formula	symmetry	method	shear modulus [GPa]	Young's modulus [GPa]	Poisson's coefficient ν	density [g/cm³]	bulk modulus of elasticity [GPa]	elastic anisotropy (universal index)
Mn1 S2 Zn1	P3m1, no. 156	r²SCAN	25.0	66.9	0.34	3.73	68.0	0.22
C4H18Cl6Hg3N2O2S2	P-1	r2SCAN+rVV10	9.6	25.5	0.33	3.63	23.7	1.2